First-principles data

1. monoclinic FHfKS₂ in #11, point defect V(K): r²SCAN with HSE06 band edges (remark: further charges may be stable) unpaired-spin count for q = 0 1, unpaired-spin count for q = -1 0.00
2. rutile O₂Ti in #136, point defect Liᵢ: r²SCAN with HSE06 band edges (remark: further charges may be stable) unpaired-spin count for q = +1 0.00, unpaired-spin count for q = 0 1
3. rhombohedral I₃RhTe₆ in #167, point defect O(I): r²SCAN+rVV10 with HSE06 band edges (remark: further charges may be stable) unpaired-spin count for q = 0 1, unpaired-spin count for q = -1 0.00
4. Ba4Hf3O10 in I4/mmm, interstitial Ba: r²SCAN with HSE06 band edges unpaired-spin count for q = +2 0.00, unpaired-spin count for q = +1 1, unpaired-spin count for q = 0 0.00
5. cubic Cl₆PtRb₂ in #225, point defect S(Cl): r²SCAN+rVV10 with HSE06 band edges unpaired-spin count for q = +1 2, unpaired-spin count for q = 0 1, unpaired-spin count for q = -1 0.00
6. tetragonal ordered AgGa₀.₅Al₀.₅Se₂ in #82, point defect Ni(Ga): r²SCAN+rVV10 with HSE06 band edges unpaired-spin count for q = 0 3, unpaired-spin count for q = -1 2
7. monoclinic ordered In₀.₁₂₅Ga₀.₈₇₅N in #8, point defect N(In): r²SCAN with HSE06 band edges unpaired-spin count for q = +2 0.00, unpaired-spin count for q = +1 1, unpaired-spin count for q = 0 0.00
8. AgAlTe2 in I-42d, interstitial Ag: r²SCAN+rVV10 with HSE06 band edges unpaired-spin count for q = +1 0.00, unpaired-spin count for q = 0 1, unpaired-spin count for q = -1 0.00
9. tetragonal Ag₂F₆Ti in #136, point defect Fᵢ: r²SCAN with HSE06 band edges (remark: further charges may be stable; Its formation energy is below zero at every Fermi level, so either the crystal takes up this defect in bulk, or a competing phase that would limit it isn't listed) unpaired-spin count for q = 0 1, unpaired-spin count for q = -1 0.00
10. trigonal ordered Mg₀.₂Zn₀.₈S in #156, point defect N(S), site at 0 0 0.13, multiplicity 1, Wyckoff letter a: r²SCAN with HSE06 band edges (remark: further charges may be stable) unpaired-spin count for q = 0 1, unpaired-spin count for q = -1 0.00
11. monoclinic GeSSe in #14, point defect Sb(Ge): r²SCAN+rVV10 with HSE06 band edges unpaired-spin count for q = +1 0.00, unpaired-spin count for q = 0 1, unpaired-spin count for q = -1 0.00
12. Sb2S3 in P-1, Al on Sb's site, site 2i at 0.42 0.7 0.66: r²SCAN+rVV10 with HSE06 band edges (remark: further charges may be stable) unpaired-spin count for q = 0 0.00, unpaired-spin count for q = -1 1, unpaired-spin count for q = -2 0.00